At the HSE06-D3(BJ)//r²SCAN+rVV10 level, the etch step (*Si)2(*SiH)Si• + SF4(g) → (*Si)2(*SiH)SiF + SF3(g) (the dangling bond taking F from SF4) on Si(100)-(2×1), with one H on each dimer atom (1.18 nm² cell) (remark: not checked against measurements; a structure isn't fully relaxed; its electronic state is in doubt) shows a desorption energy of the gas-phase product of 0.03 eV.
At the PBEsol on r²SCAN+rVV10 geometries level, a free-standing (001) film of 6 cation layers cut from monoclinic (P21/c) ZrO2 (2×1 cell, bare, doped with 1 Ge for Zr per 54 Å² cell, dopants in the middle layers) (remark: not checked against measurements; the doped film is only metastable) shows a Ge dopant formation energy with rutile GeO2 as source and monoclinic ZrO2 as sink of 0.550 eV per Ge and an absolute value of the change in the vacuum potential jump on dopant incorporation of 0.14 eV.
At the all-electron r²SCAN ΔSCF on r²SCAN+rVV10 geometries level, a C atom (bonded to 2 C and S) of gaseous benzenethiol (PhSH) (isolated molecule) shows a ΔE_B(C 1s) relative to C bound to 4 H in CH4(g) of 0.29 eV.
At the HSE06 on r²SCAN geometries level, InGaZnO4:Pb (R3m, 25% substitution on the Zn site, [Pb] = 3.1×10²¹ cm⁻³) (layered Ga/Zn ordering, periodically repeated neutral impurities of C_s symmetry, r2SCAN lattice of the pure host crystal, spin-orbit coupling not included) (remark: not checked against measurements; the host is distorted throughout the cell) shows a calculated Ē(Pb s, gap) − E_V of 2.11 eV, a calculated bottom of the Pb s level in the gap, above the valence band edge of 2.00 eV, a calculated E_top − E_VBM of the Pb s in-gap band of 2.27 eV, an occupation of the in-gap Pb s state of 100 % and a Pb localization of the in-gap Pb-s level of 33 %.
At the B2GP-PLYP-D3(BJ)//ωB97X-D3(BJ) level, the gas-phase ion-pair formation e⁻ + NiMe2(tmeda) → NiMe(tmeda)⁺ + CH3⁻ + e⁻ (tmeda: tetramethylethylenediamine) (remark: not checked against measurements) shows a thermodynamic threshold energy at 0 K of 7.66 eV.
According to HSE06//r²SCAN+rVV10, the removal of one surface atom as AlBr3(g) on AlN(10-10), with one NH2 on each top Al and one H on each top N, after replacing 6.5 NH2 per nm² by Br (0.93 nm² cell) (remark: not checked against measurements; an upper bound) has a ΔE_removal at the most favorable site found, with any ligands drawn from the surface of 3.68 eV.
At the DFT-PBEsol level, amorphous Ti36Si54O10 (melt-quenched) (remark: not fully relaxed; a learned potential made the glass) shows a typical d_NN(O–O) of 2.57 Å, a typical distance from O to its nearest Ti neighbor of 1.95 Å, a typical distance from O to its nearest Si neighbor of 2.96 Å, a typical d_NN(Ti–Ti) of 2.94 Å, a typical distance from Ti to its nearest Si neighbor of 2.54 Å and a typical d_NN(Si–Si) of 2.41 Å.
According to DD-PBE0 on HSE06 geometries, the point defect Hg_Ga in cubic gallium phosphide (charge 0, spin 1/2, about Cs symmetry, nucleus: P with 3 Ga at 2.33 to 2.34 Å and 1 Hg at 2.54 Å, with the most spin) (remark: probably depends on the cell's size; sensitive to the k-mesh) has a Voronoi atomic spin population ρ of 0.160 electrons.
At the DFT-HSE06 level, the point defect Pb_Sc in cubic scandium oxide (at the 8a Wyckoff position with 6 O nearest neighbours, average distance 2.12 Å) (remark: spin-orbit coupling matters here, and is left out; the host's gap may be too narrow; this method missed its lab check) shows a (1+/1-) thermodynamic transition level above the valence band edge of 2.96 eV and a (1+/1-) thermodynamic transition level below the conduction band edge of 2.76 eV.
At the optB88-vdW//rev-vdW-DF2 level, the reaction Al(Me-amd)Cl2* → Al(Me-amd)Cl* + Cl* on Al/Cu-terminated θ-CuAl2(101) (Me-amd: N,N'-dimethylacetamidinate) (remark: the same calculation in rev-vdW-DF2 missed its lab check; an earlier saddle may be higher; no saddle was found on the path; the top lies below the separated reactants or products) shows a barrier along the proposed path, relative to the adsorbed reactant of 0.09 eV and a barrier along the proposed path, relative to the gas-phase reactant of -1.52 eV.
According to rev-vdW-DF2, an ordered monolayer of the thiol C10H5F17S (R-SH → RS* + ½ H2, R = 1H,1H,2H,2H-perfluorodecyl) on adsorbate-free ZrN(100) (surface density 3.82 molecules per nm², 2 in each cell) (remark: this kind of calculation missed its lab check; such changes were mostly too negative) has a work function shift ΔΦ on coating of 2.56 eV.
According to r²SCAN ΔSCF on r²SCAN+rVV10 geometries, a Si atom (in C2H6NSi; bonded to N, and to 3 Mo of the surface) of reacted SiH3(NMe2) (split into C2H6NSi (on Mo) and 3 × H (on Mo)) on bare (110)-oriented molybdenum surface (coverage 0.89 × 10¹⁴ cm⁻²) (remark: not checked against measurements; other products may be lower) has a core-level Si 2p3/2 binding-energy shift (relative to Si bonded to 3 H and N in gaseous SiH3(NMe2), after adding the adsorbate-free surface's work function) of -2.99 eV, an initial-state part of the Si 2p3/2 shift (relative to Si bonded to 3 H and N in gaseous SiH3(NMe2), after adding the adsorbate-free surface's work function) of 0.74 eV and a final-state (screening) part of the Si 2p3/2 shift (relative to Si bonded to 3 H and N in gaseous SiH3(NMe2), after adding the adsorbate-free surface's work function) of -3.73 eV.
At the RPBE//r²SCAN+rVV10 level, the reaction O-H* + O-SiH(NMe2)2* → (O)2SiH(NMe2)* + HNMe2 (later ligand exchange; following O-H* + SiH(NMe2)3 → O-SiH(NMe2)2* + HNMe2; the grafted Si is bonded to one O of the surface) on hydroxylated alpha-Al2O3 (0001) surface with 15.3 bridging OH groups per square nanometre (cell cross-section 1.37 nm² parallel to the surface) (remark: not checked against measurements) shows a ΔE_r at the best site identified, products at infinite separation of -0.74 eV.
According to DFT-r2SCAN, a primary knock-on oxygen atom in HfO2 (hafnium oxide) (baddeleyite-type monoclinic phase, a < b < c, β = 99°, 3 Hf neighbours, 192 atoms at 0 K, PKA launched ≈3° from [-100], at 59° to the closest bond vector, impact parameter 1.0 Å to the Hf atom 3.4 Å along the path, one run with a 42.8 eV PKA) (remark: not checked against measurements) has a stored defect energy after relaxation of 4.87 eV.
According to DFT-r2SCAN, an O atom (bonded to 1 Ga and 3 Zn; 3.46 Å from the defect) at interstitial H (charge +1; as a hydroxyl; nearest metals Zn at 2.4 Å, Ga at 2.5 Å, Zn at 2.6 Å, Zn at 2.6 Å and Zn at 2.8 Å) in a-GaZnO (Ga:Zn = 1:5) (remark: such values missed their lab check; a learned potential made the glass; includes a lasting rearrangement of the glass) has a C_Q(¹⁷O) of 2.80 MHz and a quadrupolar asymmetry parameter η_Q of 0.71.
At the PBEsol ΔSCF on r²SCAN geometries level, a Hf atom (bonded to 6 O at 2.06 to 2.25 Å and 1 H at 2.15 Å; bonded to the added H; 2.7 Å into the monoclinic HfO2(010) from the electrode's outer plane) at interstitial H (1.3 Å outside the electrode's outer plane) in a stack of W(110)/m-HfO2(010)/W(110) (+5.6 O/nm²) (remark: atoms' shifts narrowly missed their lab check; one small model of the interface; without the defect, a final state screened by an electron from the metal, up to 1 eV under the poorly screened one; a final state screened by an electron from the metal, up to 1 eV under the poorly screened one; the frozen core made Hf's shifts 21% too large in test molecules) shows a Hf 4f binding energy shift with respect to the same atom without the defect of 0.18 eV, an initial-state part of the defect-induced Hf 4f BE shift (same atom, with vs. without the defect) of 0.19 eV and a Hf 4f ΔBE, final-state part (with defect minus without, same atom) of -0.01 eV.